Within DFT-r2SCAN, Sc2MoO5 (C2/m) is found to have a crystal density of 4.89 g/cm3 and an energy of cohesion of 6.63 eV atom⁻¹. Within DFT-r2SCAN, Mn3B2 (Cmmm) is found to have an enthalpy of formation of -0.30 eV atom⁻¹. Within r2SCAN+rVV10, HfNi<sub>4</sub>As<sub>4</sub> (Pm) is found to have a crystal density of 9.16 g/cm3, an energy above the convex hull of competing phases of 58 meV atom⁻¹, an energy of cohesion of 4.75 eV atom⁻¹ and a DOS(E<sub>F</sub>) of 0.53 per eV per atom. Ba<sub>3</sub>ScInN<sub>4</sub> (Pnna) was studied in DFT-r2SCAN, where its enthalpy of formation equals -0.87 eV atom⁻¹. Within DFT-r2SCAN, Ta<sub>3</sub>CoB<sub>4</sub> (P-6m2) is found to have an enthalpy of formation of -0.51 eV atom⁻¹. Within DFT-HSE06, FeAlO3 (R3c) is found to have a calculated minimum direct band gap of 3.90 eV. Within r2SCAN+U, RuV<sub>2</sub>O<sub>6</sub> (Pnnm) is found to have a maximum local moment m<sub>max</sub> of 1.01 μ_B, a saturation magnetization of 0.00 T and a FM stabilisation energy against the most favourable competing order of -10 meV per magnetic atom. Y2Sc2ZrP3 (P-3m1) was studied in r2SCAN+rVV10 (remark: the magnetic order is undecided), where its total magnetic moment per atom equals 0.12 Bohr magnetons per atom. Li<sub>2</sub>SrCr<sub>2</sub>Se<sub>5</sub> (P2<sub>1</sub>/m) was studied in DFT-r2SCAN (remark: the magnetic order is undecided), where its maximum local moment m<sub>max</sub> equals 2.97 μ_B, its saturation magnetization equals 0.33 T and its FM stabilisation energy against the most favourable competing order equals 0.0 meV per magnetic atom. ordered Sn<sub>0.25</sub>Ge<sub>0.75</sub>Te (R3m) was studied in r2SCAN+rVV10, where its enthalpy of formation equals -0.09 eV atom⁻¹. Sr<sub>3</sub>Cu<sub>2</sub>Se<sub>4</sub> (C2/m) (ISPIN = 1) was studied in DFT-r2SCAN, where its crystal density equals 5.15 g/cm3 and its energy of cohesion equals 4.17 eV atom⁻¹. MnGeO<sub>4</sub> (P4<sub>2</sub>/m) was studied in DFT-HSE06, where its calculated minimum direct band gap equals 2.31 eV. Within DFT-r2SCAN, VN (vanadium mononitride) (P-62m) is found to have a crystal density of 5.87 g/cm3, an energy above the convex hull of competing phases of 163 meV atom⁻¹, an energy of cohesion of 5.92 eV atom⁻¹ and a DOS(E<sub>F</sub>) of 0.27 per eV per atom. In the lab, VN (cubic, Fm-3m) shows a cohesive energy of 6.24 eV per atom (atomization enthalpy at 298 K, thermochemical cycle). In the lab, VN (face-centred cubic, Fm-3m) shows a density of 6.1 g/cm³. Within DFT-r2SCAN, MgSiO<sub>3</sub> (magnesium metasilicate) (P6<sub>3</sub>/mmc) is found to have a bulk modulus of 195 GPa. In experiments on MgSiO3 (perovskite), the bulk modulus is 261 GPa (298 K, isothermal, converted from adiabatic, Brillouin spectroscopy). Within DFT-r2SCAN, the (110) surface of FeZn (P4/mmm) is found to have a surface formation energy of 1.84 J m-2. Within DFT-r2SCAN, FeTe (I-4m2) (remark: the magnetic order is undecided) is found to have a maximum local moment m<sub>max</sub> of 3.27 μ_B and a saturation magnetization of 0.00 T. Measurements on FeTe (P4/nmm) find an ordered moment of 2 μB (for Fe, approximate value, slight excess Fe, neutron diffraction).